Computed values

Task: estimate the r²SCAN result for CuTe2Y (R3m).
Answer: magnetic moment per atom 0.0 μB/atom

Q: What does r²SCAN give for RbGe3As3 (Cmc21)?
A: The magnetic moment per atom is 0.0 μB/atom.

Q: What does r²SCAN give for Cs2K4S3 (P6322)?
A: The magnetic moment per atom is 0.0 μB/atom.

Q: What does GGA-PBE give for CoH4Mg2Na (I-42m)?
A: The magnetic moment per atom is 0.0 μB/atom.

Q: What does r²SCAN give for Cs2Ni3Sn7 (P6/mmm)?
A: The magnetic moment per atom is 0.0 μB/atom.

Task: estimate the r²SCAN+rVV10 result for HgPdS2 (Pnnm).
Answer: magnetic moment per atom 0.0 μB/atom

Task: estimate the r²SCAN result for AuBa2P (R-3m).
Answer: magnetic moment per atom 0.0 μB/atom

Q: What does r²SCAN give for TaIrP (Pnma)?
A: The magnetic moment per atom is 0.0 μB/atom.

Q: What does r²SCAN+U+rVV10 give for Fe5O3Br9 (Cm)?
A: The magnetic moment per atom is 0.0 μB/atom.

Q: What does r²SCAN+rVV10 give for Al2RbTaTe6 (P1)?
A: The magnetic moment per atom is 0.0 μB/atom.

Q: What does GGA-PBE give for B2Li9Si2 (P-3m1)?
A: The magnetic moment per atom is 0.0 μB/atom.

Task: estimate the r²SCAN+U result for Bi2O5V (I4mm).
Answer: magnetic moment per atom 0.0 μB/atom

Task: estimate the r²SCAN+U result for KCr3O6 (P2/m).
Answer: magnetic moment per atom 0.7 μB/atom

Task: estimate the r²SCAN result for Co2O12Sr3W2 (P-4m2).
Answer: magnetic moment per atom 0.0 μB/atom

Q: What does r²SCAN+U give for CaCo4O5 (C2/c)?
A: The magnetic moment per atom is 0.0 μB/atom.

Q: What does r²SCAN give for BBaN3Sr2 (P4/mmm)?
A: The magnetic moment per atom is 0.0 μB/atom.

Task: estimate the r²SCAN+rVV10 result for CaCrF5 (C2/c).
Answer: magnetic moment per atom 0.0 μB/atom

Q: What does r²SCAN+rVV10 give for tetragonal Mn2Sb (remark: the magnetic order is undecided)?
A: The magnetic moment per atom is 0.3 μB/atom.
When it is measured, the saturation moment per atom is 0.627 μB (tetragonal).

Task: estimate the r²SCAN0 result for CaF3Li (C2221).
Answer: magnetic moment per atom 0.0 μB/atom

Task: estimate the r²SCAN result for O4ScU (P4/mmm) (remark: the magnetic order is undecided).
Answer: magnetic moment per atom 0.2 μB/atom

Q: What does HSE give for F6LuNaTl2 (C2/m)?
A: The magnetic moment per atom is 0.0 μB/atom.

Task: estimate the r²SCAN result for Ga2HfTe4 (P63/mmc).
Answer: magnetic moment per atom 0.0 μB/atom

Q: What does r²SCAN give for Ir2GeSi (P21/m)?
A: The magnetic moment per atom is 0.0 μB/atom.

Task: estimate the r²SCAN result for Cs2NiGeBr6 (R3m).
Answer: magnetic moment per atom 0.0 μB/atom

Task: estimate the GGA-PBE result for SrCu2Si2 (I4/mmm).
Answer: magnetic moment per atom 0.0 μB/atom

Task: estimate the r²SCAN+rVV10 result for AsSeI (P21/c).
Answer: magnetic moment per atom 0.0 μB/atom

Task: estimate the HSE result for C2Cd3I4Se2 (Pm).
Answer: magnetic moment per atom 0.0 μB/atom

Task: estimate the r²SCAN result for P8PdW (P-31c).
Answer: magnetic moment per atom 0.0 μB/atom

Task: estimate the r²SCAN result for MgMoO6Ra2 (P63mc).
Answer: magnetic moment per atom 0.0 μB/atom

Task: estimate the r²SCAN result for BaC2O6Pd (R-3) (remark: the magnetic order is undecided).
Answer: magnetic moment per atom 0.2 μB/atom

Task: estimate the r²SCAN+rVV10 result for AlNaSe4Zn2 (R-3m).
Answer: magnetic moment per atom 0.0 μB/atom

Task: estimate the r²SCAN+rVV10 result for Bi2I2La2Mg (R-3m).
Answer: magnetic moment per atom 0.0 μB/atom